SevenNet-0 (machine-learned potential) gives Hf6MnVN2 (Amm2, No. 38) a Hill shear modulus of 37.37 GPa, a Hill-averaged Young's modulus of 102.7 GPa, a frequency of the highest optical mode at Γ in the computed cell of 455.8 cm^-1, a Poisson's ratio (Voigt–Reuss–Hill average) of 0.374, an aggregate compressional wave velocity V_P of 3.895 km/s and a polycrystalline transverse sound velocity of 1.748 km/s.

PET-MAD-S 1.6 (machine-learned potential) predicts that NaCuZnSnS4 (I-4, No. 82) has a Hill shear modulus of 18.07 GPa, a Hill-averaged Young's modulus of 48.96 GPa, a mixing energy relative to Na2ZnSnS4 and Cu2ZnSnS4 in the I-42m structure of 26.18 meV atom⁻¹, a Poisson's ratio (Voigt–Reuss–Hill average) of 0.354, an aggregate compressional wave velocity V_P of 4.626 km/s and a polycrystalline transverse sound velocity of 2.196 km/s.

GGA-PBEsol gives CsSr2O6I (R3, No. 146) a Hill shear modulus of 21.38 GPa, a Hill-averaged Young's modulus of 57.54 GPa, an elastic constant C11 of 106.5 GPa, an elastic constant C12 of 53.02 GPa, an elastic constant C13 of 46.71 GPa and an elastic constant C33 of 70.13 GPa.

MACE-MPA-0+D3(BJ) (machine-learned potential) gives Na2Li2ZrO4 (C2/m) a Hill shear modulus of 39.32 GPa, a Hill-averaged Young's modulus of 99.32 GPa, a Poisson's ratio (Voigt–Reuss–Hill average) of 0.263, an aggregate compressional wave velocity V_P of 6.095 km/s, a polycrystalline transverse sound velocity of 3.456 km/s and a θ_D from the mean sound velocity of 499.0 K.

GGA-PBEsol gives Ga5Sb3Se3 (Pmm2, No. 25) a Hill shear modulus of 18.57 GPa, a Hill-averaged Young's modulus of 47.21 GPa, a frequency of the highest optical mode at Γ in the computed cell of 269.3 cm^-1, a Poisson's ratio (Voigt–Reuss–Hill average) of 0.271, an aggregate compressional wave velocity V_P of 3.375 km/s and a polycrystalline transverse sound velocity of 1.892 km/s.

GGA-PBEsol predicts that MgSn2O5 (Cmc21) has a Hill shear modulus of 60.75 GPa, a Hill-averaged Young's modulus of 159.4 GPa and a Poisson's ratio (Voigt–Reuss–Hill average) of 0.312.

MACE-MPA-0+D3(BJ) (machine-learned potential) predicts that K2PtI2Br2 (Cmmm) has a Hill shear modulus of 7.53 GPa, a Hill-averaged Young's modulus of 18.48 GPa, a frequency of the highest optical mode at Γ in the computed cell of 220.5 cm^-1, a mixing energy relative to K2PtBr4 and K2PtI4 in the P4/mmm structure of -8.430 meV atom⁻¹, a Poisson's ratio (Voigt–Reuss–Hill average) of 0.227 and an aggregate compressional wave velocity V_P of 2.180 km/s.

PET-OMAD-S (machine-learned potential) predicts that TiWMoAl (F-43m) has a Hill shear modulus of 32.80 GPa, a Hill-averaged Young's modulus of 93.10 GPa, an elastic constant C11 of 203.3 GPa, an elastic constant C12 of 186.3 GPa, an elastic constant C44 of 73.59 GPa and a Poisson's ratio (Voigt–Reuss–Hill average) of 0.419.

PET-OMat-S (machine-learned potential) gives HfTiSi (P-62m, No. 189) a Hill shear modulus of 74.17 GPa, a Hill-averaged Young's modulus of 188.6 GPa, an elastic constant C11 of 230.9 GPa, an elastic constant C12 of 85.86 GPa, an elastic constant C13 of 104.6 GPa and an elastic constant C33 of 188.8 GPa.

PET-MAD-S 1.6 (machine-learned potential) gives ScHf4Rh5 (P4/mmm, No. 123) a Hill shear modulus of 27.37 GPa, a Hill-averaged Young's modulus of 77.41 GPa, an elastic constant C11 of 170.0 GPa, an elastic constant C12 of 138.8 GPa, an elastic constant C13 of 142.0 GPa and an elastic constant C33 of 169.6 GPa.

PET-OMat-S (machine-learned potential) gives Cu2Hg4Al2TeSe7 (Pm, No. 6) a Hill shear modulus of 18.42 GPa, a Hill-averaged Young's modulus of 49.03 GPa, a frequency of the highest optical mode at Γ in the computed cell of 333.0 cm^-1, a mixing energy relative to CuHg2AlTe4 and CuHg2AlSe4 in the Pmn21 structure of 7.026 meV atom⁻¹, a Poisson's ratio (Voigt–Reuss–Hill average) of 0.331 and an aggregate compressional wave velocity V_P of 3.369 km/s.

MACE-MPA-0 (machine-learned potential) gives Rb4Cu3AuO8 (Cm, No. 8) a Hill shear modulus of 14.89 GPa, a Hill-averaged Young's modulus of 39.13 GPa, a frequency of the highest optical mode at Γ in the computed cell of 631.9 cm^-1, a mixing energy relative to RbCuO2 and RbAuO2 in the Cmcm structure of 2.500 meV atom⁻¹, a Poisson's ratio (Voigt–Reuss–Hill average) of 0.314 and an aggregate compressional wave velocity V_P of 3.592 km/s.

SevenNet-0 (machine-learned potential) predicts that CsNaPbF6 (P312, No. 149) has a Hill shear modulus of 8.15 GPa, a Hill-averaged Young's modulus of 20.94 GPa, an elastic constant C11 of 33.53 GPa, an elastic constant C12 of 15.19 GPa, an elastic constant C13 of 9.00 GPa and an elastic constant C33 of 19.71 GPa.

r²SCAN predicts that ZrTiNi2Ge2 (P-4m2, No. 115) has a Hill shear modulus of 90.04 GPa, a Hill-averaged Young's modulus of 225.8 GPa, a mixing energy relative to TiNiGe and ZrNiGe in the F-43m structure of 20.88 meV atom⁻¹, a Poisson's ratio (Voigt–Reuss–Hill average) of 0.254, an aggregate compressional wave velocity V_P of 6.231 km/s and a polycrystalline transverse sound velocity of 3.577 km/s.

SevenNet-0 (machine-learned potential) gives Ti4SiC2Sb (P-6m2, No. 187) a Hill shear modulus of 57.16 GPa, a Hill-averaged Young's modulus of 151.3 GPa, an elastic constant C11 of 214.4 GPa, an elastic constant C12 of 110.8 GPa, an elastic constant C13 of 108.0 GPa and an elastic constant C33 of 204.1 GPa.

PET-OMAD-S (machine-learned potential) gives MgZnAl (P-62m, No. 189) a Hill shear modulus of 26.59 GPa, a Hill-averaged Young's modulus of 69.71 GPa, an elastic constant C11 of 95.43 GPa, an elastic constant C12 of 45.17 GPa, an elastic constant C13 of 45.73 GPa and an elastic constant C33 of 88.70 GPa.

MACE-MPA-0 (machine-learned potential) gives Ta2MoWIr6Co6 (Imm2) a Hill shear modulus of 137.9 GPa, a Hill-averaged Young's modulus of 358.1 GPa, a frequency of the highest optical mode at Γ in the computed cell of 232.5 cm^-1, a mixing energy relative to TaWIr3Co3 and TaMoIr3Co3 in the Amm2 structure of 0.712 meV atom⁻¹, a Poisson's ratio (Voigt–Reuss–Hill average) of 0.298 and an aggregate compressional wave velocity V_P of 5.398 km/s.

rVV10 gives Ge3S2Se (P21/m, No. 11) a Hill shear modulus of 16.62 GPa, a Hill-averaged Young's modulus of 42.26 GPa and a Poisson's ratio (Voigt–Reuss–Hill average) of 0.271.

PET-OMat-S (machine-learned potential) gives WRhPt (I4mm, No. 107) a Hill shear modulus of 121.2 GPa, a Hill-averaged Young's modulus of 312.2 GPa, an elastic constant C11 of 450.1 GPa, an elastic constant C12 of 121.9 GPa, an elastic constant C13 of 166.2 GPa and an elastic constant C33 of 397.7 GPa.

r²SCAN gives Al3B2P5 (Imm2, No. 44) a Hill shear modulus of 74.03 GPa, a Hill-averaged Young's modulus of 180.8 GPa, a Poisson's ratio (Voigt–Reuss–Hill average) of 0.221, a Vickers hardness H_V from an empirical formula of 11.18 GPa, an aggregate compressional wave velocity V_P of 8.972 km/s and a polycrystalline transverse sound velocity of 5.368 km/s.

PET-OMAD-S (machine-learned potential) predicts that Pd2Ag2Zn (I4/mmm) has a Hill shear modulus of 50.30 GPa, a Hill-averaged Young's modulus of 134.8 GPa, an elastic constant C11 of 197.5 GPa, an elastic constant C12 of 97.47 GPa, an elastic constant C13 of 126.8 GPa and an elastic constant C33 of 169.9 GPa.

r²SCAN gives LaFePtB2 (F222) a Hill shear modulus of 82.88 GPa, a Hill-averaged Young's modulus of 206.8 GPa, a Poisson's ratio (Voigt–Reuss–Hill average) of 0.248, an aggregate compressional wave velocity V_P of 5.157 km/s, a polycrystalline transverse sound velocity of 2.987 km/s and a θ_D from the mean sound velocity of 402.8 K.

EAM (force field) predicts that TiMoCu (P4/nmm) has a Hill shear modulus of 66.98 GPa, a Hill-averaged Young's modulus of 173.4 GPa, an elastic constant C11 of 213.3 GPa, an elastic constant C12 of 112.7 GPa, an elastic constant C13 of 107.9 GPa and an elastic constant C33 of 185.4 GPa.

MACE-MPA-0+D3(BJ) (machine-learned potential) gives Al3Ga2NP4 (P1, No. 1) a Hill shear modulus of 46.96 GPa, a Hill-averaged Young's modulus of 122.8 GPa, a frequency of the highest optical mode at Γ in the computed cell of 544.0 cm^-1, a mixing energy relative to Al5NP4 and Ga5NP4 in the I-4 structure of -19.62 meV atom⁻¹, a Poisson's ratio (Voigt–Reuss–Hill average) of 0.307 and a Vickers hardness H_V from an empirical formula of 7.091 GPa.

GGA-PBEsol predicts that BaAgSbSe3 (P21/m) has a Hill shear modulus of 20.90 GPa, a Hill-averaged Young's modulus of 53.33 GPa, a Poisson's ratio (Voigt–Reuss–Hill average) of 0.276, an aggregate compressional wave velocity V_P of 3.312 km/s, a polycrystalline transverse sound velocity of 1.842 km/s and a θ_D from the mean sound velocity of 203.3 K.

PET-MAD-S 1.6 (machine-learned potential) gives La3Au2Ag3 (P-62m, No. 189) a Hill shear modulus of 20.50 GPa, a Hill-averaged Young's modulus of 55.24 GPa, an elastic constant C11 of 84.27 GPa, an elastic constant C12 of 41.85 GPa, an elastic constant C13 of 51.92 GPa and an elastic constant C33 of 84.71 GPa.

rigid-ion Morse (force field) predicts that ZnTiO3 (Cmc21, No. 36) (remark: doubtful: it relaxed to a cell whose proportions differ from the given one's by over 8%) has a Hill shear modulus of 86.03 GPa, a Hill-averaged Young's modulus of 222.6 GPa, a Poisson's ratio (Voigt–Reuss–Hill average) of 0.294, an aggregate compressional wave velocity V_P of 7.528 km/s, a polycrystalline transverse sound velocity of 4.067 km/s and a θ_D from the mean sound velocity of 621.2 K.

PET-OMAD-S (machine-learned potential) predicts that Ti15In6BiAs2 (Fmmm) has a Hill shear modulus of 36.80 GPa, a Hill-averaged Young's modulus of 99.32 GPa, a frequency of the highest optical mode at Γ in the computed cell of 272.6 cm^-1, a mixing energy relative to Ti5In2Bi and Ti5In2As in the I4/mmm structure of 8.292 meV atom⁻¹, a Poisson's ratio (Voigt–Reuss–Hill average) of 0.349 and an aggregate compressional wave velocity V_P of 4.751 km/s.

PET-OMat-S (machine-learned potential) gives Fe4Pd5 (I4/mmm, No. 139) (remark: doubtful: the cell is unstable against strain in DFT) a Hill shear modulus of 52.44 GPa, a Hill-averaged Young's modulus of 141.1 GPa, an elastic constant C11 of 235.2 GPa, an elastic constant C12 of 96.66 GPa, an elastic constant C13 of 128.5 GPa and an elastic constant C33 of 186.9 GPa.

PET-MAD-S 1.6 (machine-learned potential) predicts that ScHfIr2 (P4/mmm, No. 123) has a Hill shear modulus of 57.10 GPa, a Hill-averaged Young's modulus of 152.8 GPa, an elastic constant C11 of 201.8 GPa, an elastic constant C12 of 107.5 GPa, an elastic constant C13 of 146.2 GPa and an elastic constant C33 of 249.6 GPa.

PET-OMat-S (machine-learned potential) predicts that CsRbCa2Bi2 (P4mm, No. 99) has a Hill shear modulus of 7.86 GPa, a Hill-averaged Young's modulus of 20.09 GPa, an elastic constant C11 of 30.82 GPa, an elastic constant C12 of 5.44 GPa, an elastic constant C13 of 10.20 GPa and an elastic constant C33 of 22.64 GPa.

SevenNet-l3i5 (machine-learned potential) gives Ce4TeSe3Cl4 (I4mm, No. 107) a Hill shear modulus of 24.41 GPa, a Hill-averaged Young's modulus of 63.67 GPa, a frequency of the highest optical mode at Γ in the computed cell of 261.5 cm^-1, a mixing energy relative to CeTeCl and CeSeCl in the P4/nmm structure of 15.34 meV atom⁻¹, a Poisson's ratio (Voigt–Reuss–Hill average) of 0.304 and an aggregate compressional wave velocity V_P of 3.864 km/s.